When ordered Zr₀.₅Ti₀.₅Si in Pmn2₁, #31 is calculated with r²SCAN, the stiffness matrix element C44 is 99.4 GPa, the stiffness matrix element C55 is 92.0 GPa and the stiffness matrix element C66 is 148 GPa.